Calculated properties

Within r²SCAN, GaAlN2 in No. 166 is found to have a lattice constant a of 2.922 Å, a lattice constant c of 14.32 Å, a density of 5.868 g/cm³, a mean distance to the nearest neighbour of 2.052 Å, a shortest distance from N to its first shell of neighbours of 2.037 Å and a longest distance from N to its first shell of neighbours of 2.097 Å.
In the lab, unstrained ZnO (wurtzite, P63mc) shows a band gap of 3.4 eV (300 K). Within HISS, wurtzite ZnO in P63mc (-1% uniaxial strain along [1-100]) is found to have a calculated band gap of 3.46 eV.
Within r²SCAN, YIn2GaO6 in No. 187 is found to have a mean electron mass of 0.25 m_e.
CdZn3O4 in No. 115 was studied in BLYP, where its lowest optical phonon at the zone centre (negative if imaginary) equals 71.11 cm⁻¹.
InAl3Se4 in No. 186 was studied in r2SCAN+D3(BJ), where its energy of formation equals -0.76 eV/atom.
KTlPb2Br6 in No. 146 was studied in HSE06, where its calculated band gap equals 3.17 eV.
MgGeAs2 in I-42d was studied in HSE06, where its energy of formation equals -0.35 eV/atom.
Ti3C2Ge MAX phase (+1.6% biaxial strain in the (0001) plane) was studied in AM05, where its density of states within about 0.4 eV of the Fermi level equals 0.326 states/eV per atom.
GaAl2PAs2 in No. 119 (+2% uniaxial strain along [001]) was studied in GFN1-xTB (tight binding), where its energy relative to the unstrained cell equals 1.604 meV/atom and its uniaxial stress, positive in tension equals 1.194 GPa.
Within mBEEF, AlVPd2 in No. 123 is found to have a calculated band gap of 0.00 eV.
MgZrCo in No. 63 was studied in r²SCAN, where its energy of formation equals -0.13 eV/atom.
Within r²SCAN, MgCd4Te3S2 in Cm is found to have a calculated band gap of 1.25 eV.
TaTi2Ru in P4/mmm (on the lattice of ZrTi2Ru) was studied in rev-vdW-DF2, where its density of states within about 0.2 eV of the Fermi level equals 0.937 states/eV per atom and its mean Fermi velocity equals 3.569 10⁵ m/s.
La3Zn in No. 123 was studied in r²SCAN, where its resistivity times mean free path, ρλ (in the basal plane) equals 11.23 10⁻¹⁶ Ω m² and its resistivity times mean free path, ρλ (along c) equals 14.59 10⁻¹⁶ Ω m².
Within PBEsol, W5Mo in P4/mmm is found to have a phonon-limited resistivity at 300 K of 5.5 μΩ cm.
Mo2O3 in No. 167 (+0.5% uniaxial strain along [11-20]) was studied in HSE12s, where its density of states within about 0.2 eV of the Fermi level equals 0.112 states/eV per atom.
Within GW (G0W0@PBE), Ba2NF in No. 166 (at 4 GPa) is found to have a calculated band gap of 1.68 eV.
ZrMo2O8 in No. 12 (+2.25% shear strain between [100] and [010]) was studied in HSE06+D3(BJ) (remark: without LO-TO splitting), where its top optical phonon equals 1045 cm-1.
Within r²SCAN, Lu3ScS8 in P1 is found to have a volume of 21.1 Å³/atom.
CaPb2WO6 in C2/m was studied in HSE06, where its highest zone-centre vibration of the computed cell equals 823.2 cm⁻¹.
MoPt2 in No. 139 was studied in PBEsol, where its resistivity times mean free path, ρλ (along c) equals 33.84 10⁻¹⁶ Ω m².
Within r²SCAN, Ta2TiWC3 in R3m is found to have a phonon-limited resistivity at 300 K of 88.6 μΩ cm.
SrCd2AgZn in No. 42 was studied in HSE06, where its volume equals 24.9 Å³/atom.
Within LDA, Pt3Ni2Au in No. 123 (remark: doubtful: it includes the strain energy of another functional's geometry) is found to have an energy of formation of 0.00 eV/atom.